Simulation summary

formula; case; theory; remark; defect level (+4/0) above EV of 4H-SiC [eV]
Si vacancy with added 4 H near the interface of SiO2 on the polar faces of 4H-SiC; depth 0.7 Å in the 4H-SiC, SiO2 on Si-face (0001), interface 1; HISS; "one site in one model; one charge is only metastable; the defect moves or rebonds away from this site; includes a wider rearrangement of the stack; its depth differs with its charge; the same calculation in HSE06 missed its lab check"; -0.79